Bi2Al4O9 in Pbam, Ge substituting for Bi, 1 in 4 / PBEsol+U / calculated gap between filled and empty levels 0.548 eV
Ag3VTe4 in Pmn21, I substituting for Te (site 3 of 3), 1 in 16 / HSE06 / calculated gap between filled and empty levels 0.075 eV / net spin moment of the cell 1 μB / largest spin moment on one atom 1.937 μB
BaCuCrTe3 in P21/m, neutral Ba vacancy, 24-atom cell / r2SCAN (remark: doubtful: the moment doesn't fit the electron count, so bands are partly filled on this k-mesh) / calculated gap between filled and empty levels 0.000 eV
GaBNP in P3m1, neutral Ga interstitial, 36-atom cell / r2SCAN / calculated gap between filled and empty levels 0.000 eV
HgCdRbCsSb₂ in P3m1, no. 156, neutral Rb vacancy defect (v_Rb), 24-atom host supercell / HSE06 / calculated gap between filled and empty levels 0.000 eV
open-framework Si (Si24) in Cmcm, S substituting for Si (site 1 of 3), 1 in 60 / PBEsol / calculated gap between filled and empty levels 0.000 eV
SnMg₂SiP₄ in I4̄, no. 82, Bi-on-Sn substitution (Bi_Sn), substituted fraction x = 1/8 / LC-ωPBE / calculated gap between filled and empty levels 4.513 eV / net spin moment of the cell 1 μB / largest spin moment on one atom 0.132 μB
MgSn4Te5 in C2/m / r2SCAN / calculated gap between filled and empty levels 0.000 eV